First-principles data

At the r2SCAN meta-GGA level, O interstitial near the amorphous HfO₂/amorphous InGaZn₄O₇ interface (4.3 Å from interface 1 in a-HfO₂, coordinated by 2 Hf and 1 O in the +2 charge state and by 3 Hf in the -2 charge state) (remark: one site in one model; shallow levels aren't counted) shows a stable defect charge at E_F − E_V = 0, with E_V that of a-InGaZn₄O₇ of 2 e and a q(E_F = E_CBM), a-InGaZn₄O₇ of -2 e.
According to r2SCAN meta-GGA, N on O's site near the interface of amorphous Al2O3 on amorphous InGaZn4O7 (6.4 Å into the amorphous InGaZn4O7 from interface 1) (remark: one site in one model; shallow levels aren't counted; includes a wider rearrangement of the stack) has a stable defect charge at E_F − E_V = 0, with E_V that of a-InGaZn₄O₇ of 3 e and a q(E_F = E_CBM), a-InGaZn₄O₇ of -1 e.